{"formula": "Ir₅Ni₃", "sg": "I4̄m2", "case": "-1.6% biaxial strain in the (001) plane", "xc": "TM", "density of states within about 0.2 eV of the Fermi energy [states/eV per atom]": 1.520}
{"formula": "K₂ZrTiO₆", "sg": "Cm", "case": "+0.8% uniaxial strain along [100]", "xc": "DFT-r2SCAN", "atomic volume [Å3/atom]": 13.4}
{"formula": "Cu₂BiScSe₄", "sg": "I4̄2m", "xc": "MACE-MPA-0 (machine-learned potential)", "remark": "without LO-TO splitting", "top zone-centre optical mode [cm⁻¹]": 228}
{"formula": "C₁₄H₂₀CuF₁₂N₂O₂", "sg": "P2/c", "xc": "PBEsol+D3", "calculated bandgap energy [eV]": 0.87}